- Cd₆S₅Se (P3m1, trigonal): WC (remark: doubtful: it includes the strain energy of another functional's geometry) E_form -0.6 eV atom⁻¹
- TiSi₅C₆ (P3m1, trigonal): LDA E_form -0.2 eV atom⁻¹
- SrCaMoO₄ (I4mm, tetragonal): PBE E_form -2.5 eV atom⁻¹
- nickel chloride, sheet: rVV10 E_form -0.8 eV atom⁻¹
- Ti₂Rh (I4/mcm, tetragonal): revTPSS E_form -0.4 eV atom⁻¹
- KHgBr₃ (R3c, rhombohedral): PET-OMat-S (machine-learned potential) E_form -1.1 eV atom⁻¹ [observed: KHgBr3 (phase not stated): formation enthalpy = -550.2 kJ/mol, or -1.1405 eV/atom]
- GeSb₂Se₄ (I4̄m2, tetragonal): r2SCAN E_form -0.1 eV atom⁻¹
- NiAuIn₂ (C2/m, monoclinic): r2SCAN E_form -0.2 eV atom⁻¹
- TiP2S6 (Fdd2): r2SCAN E_form -0.7 eV atom⁻¹
- IrPdGe (P63/mmc): MACE-MPA-0 (machine-learned potential) E_form -0.1 eV atom⁻¹
- ordered Ga₀.₄Al₀.₆N (R3m, rhombohedral): SevenNet-l3i5 (machine-learned potential) E_form -1.1 eV atom⁻¹
- EuIr₂P₂ (P3₂21, trigonal): PBE+U E_form -0.9 eV atom⁻¹
- EuZnSe2 (R-3m): MACE-MPA-0 (machine-learned potential) E_form -1.2 eV atom⁻¹
- La2InPbSi2 (Imm2): rSCAN (remark: doubtful: it includes the strain energy of another functional's geometry) E_form -0.5 eV atom⁻¹
- HfTiNb2N4 (P2/m): r2SCAN E_form -1.6 eV atom⁻¹
- Hf₂TiO₆ (Immm, orthorhombic): SevenNet-l3i5 (machine-learned potential) E_form -3.2 eV atom⁻¹